crystal  symmetry  method  result  experiment
monoclinic CoNaRbO₃  C2/c  Boltzmann equation in r2SCAN+U  off-diagonal share of the phonon thermal conductivity at 300 K in an r2SCAN+U BTE calculation 6.15 %; mean relative phonon linewidth at 300 K (BTE, r2SCAN+U) 2.56 %  -
tetragonal ThGeSe  I4/mmm  r2SCAN meta-GGA  crystallographic density D_x 8.75 g/cm³; energy relative to competing phases -97 meV atom⁻¹; E_coh 5.56 eV atom⁻¹; electronic density of states at the Fermi level N(E_F) 0.16 per eV per atom  ThGeSe (phase not stated): density 8.75 g/cm³ (tetragonal, experimental density)